{"compound": "Ti2Ta2Ru3Cu", "space_group": "R3m", "system": "neutral Ta antisite on the Ru site (Ta_Ru) (site 2 of 3), 32 atoms per supercell", "method": "HSE", "density of states N(E) averaged over approximately E_F ± 0.4 eV [states/eV per atom]": 0.321}